## the reaction cyclo[CH2CHCHCHCH2CHCHCH]* → cyclo[CCHCH2CHCHCHCH2CH]* + H* on Rh(111)
harmonic transition-state theory on r²SCAN+rVV10//rev-vdW-DF2 results
remark: the same calculation in rev-vdW-DF2 missed its lab check on barriers; the slab's lower magnetic state isn't used
log₁₀ of the forward rate constant k_f (s⁻¹) at 200 °C: 8.5
log₁₀ of the forward rate constant k_f (s⁻¹) at 300 °C: 9.4
log₁₀ of the forward rate constant k_f (s⁻¹) at 400 °C: 9.9
300 °C reverse rate constant per site at unit coverages, log10(k/s⁻¹): 8.4

## 3C-SiC (F-43m) with As on 3.12% of the C sites (1.5×10²¹ cm⁻³), periodic array of neutral dopants, at the undoped r2SCAN lattice, no spin-orbit coupling
LAK on r²SCAN geometries results
remark: the same calculation in HSE06 missed its lab check
optical effective mass of electrons m*_opt: 0.372 m_e
unscreened plasma frequency: 2.37 eV

## m-Hf₀.₅Zr₀.₅O₂ (P21/c), clamped to the polar phase's (101) plane at -2% biaxial strain, in its own lowest orientation, one quasi-random Hf16Zr16O64 cell
DFT-LDA results
remark: not checked against measurements; the monoclinic phase is strongly distorted
mean strain-clamped static permittivity, electronic plus ionic: 24.9
static permittivity normal to the film (at fixed strain, with its long axis at about 45° to the film's normal, its twofold axis in the film's plane and the normal within its acute angle): 21.9
average high-frequency dielectric constant ε_∞: 5.13
lowest principal low-frequency permittivity at constant strain, electronic plus ionic: 16.7
ε_2^S (static, ε_1^S ≤ ε_2^S ≤ ε_3^S, principal values): 22.2
maximum principal value of the clamped static dielectric tensor (constant strain): 35.8

## polar orthorhombic (Pca21) HfO2 with C on 3.12% of the cation sites, stress-free, one quasi-random Hf31CO64 cell, uniform polarization reversal with the polar and spacer layers swapping roles
r²SCAN+rVV10 results
remark: not checked against measurements
ferroelectric switching energy barrier: 105.9 meV per formula unit
total energy change on polarization reversal with the dopant configuration frozen: 62.5 meV per formula unit
P_s along c (ΔP/2): 47.9 μC/cm²

## the reaction CoCl* → Co* + Cl* on Si-terminated CoSi2(111) precovered with 16.1 Si per nm², 1.12 nm² cell
optB88-vdW//rev-vdW-DF2 results
remark: the same calculation in rev-vdW-DF2 missed its lab check on clean surfaces' barriers
reaction barrier measured from the adsorbed reactant: 0.42 eV
activation energy of the reverse reaction from the separately adsorbed products: 0.34 eV
transition-state energy relative to that on the clean surface, both referenced to the gas phase: 0.24 eV

## the gas-phase silylation TiF4 + Si2H6 → Ti(SiH3)F3 + SiH3F
ωB97M-V//ωB97X-D3(BJ) results
Eckart tunneling coefficient of the highest-lying transition state at 100 °C: 1
Eckart tunneling coefficient of the highest-lying transition state at 200 °C: 1
Eckart tunneling coefficient of the highest-lying transition state at 300 °C: 1
Eckart tunneling coefficient of the highest-lying transition state at 400 °C: 1

## a shorted capacitor of polar (Pca21) Hf0.5Zr0.5O2 (001) between Ti-ended TiC(111) electrodes, 8 cation planes thick, ordered alloy, rock-salt TiC strained to fit the film, abrupt single-domain model, polarization counted from cubic fluorite
r²SCAN+rVV10 results
remark: not checked against measurements; the film became distorted at an interface
P_z(film center)/P_z(bulk): 92 %

## aqueous cleavage of the Si-O bond of Si(OSiH3)F2-OSiH3 (a cluster model of SiO2) by water (helped by NH4⁺), 3 further explicit waters, etchant at 1 mol/L, associative path
PBE0-D3(BJ)/SMD//B3LYP-D4 results
remark: this method missed its lab check
ΔG‡(25 °C, largest rise from reactants or any earlier minimum): 58.3 kJ/mol
log10 of the pseudo-first-order Eyring rate constant per bond in s⁻¹ at 25 °C and 1 mol/L etchant: 2.6

## polar orthorhombic (Pca21) HfO2 with Si on 6.25% of the cation sites and uncompensated vacancies on 3.12% of the O sites, stress-free, one quasi-random Hf30Si2O62 cell, uniform polarization reversal with the polar and spacer layers swapping roles
DFT (PBEsol) results
remark: the same calculation in r2SCAN+rVV10 missed its lab check; real films switch at far lower fields
intrinsic coercive field from the maximum slope of the switching path, forward: 18.9 MV/cm
backward intrinsic coercive field (maximum-slope estimate from the switching path): 5.8 MV/cm

## perovskite SrTiO₃ with 1 Sr replaced by La and 1 Ti by Al in a supercell of 4 formula units, lowest arrangement found, (111) film at +2% biaxial strain, space group P1
r²SCAN+rVV10 results
remark: not checked against measurements; for one orientation of the dopants
relative contribution of O orbitals to the VB edge: 0.97
fraction of Ti character at the bottom of the conduction band: 0.93

## Nb(110) + 0.8 F nm⁻² (terrace), etch step *NbOF + *F → NbOF2(g) (the Nb is an adatom, and takes F from the terrace), 1.23 nm² cell
rev-vdW-DF2//r²SCAN+rVV10 results
remark: not checked against measurements; the open-shell product is less sure
reaction energy including product desorption: 4.44 eV
desorption energy (E_des) of the gas-phase product: 3.92 eV

## MoOCl₃* + AlH₂* → AlH₂Cl* + MoOCl₂* on Mo(110)
RPBE//rev-vdW-DF2 results
remark: only an estimate, as no saddle converged; further bonds break past the saddle
E_TS − E_IS, with the reactants adsorbed separately as the initial state: 1.16 eV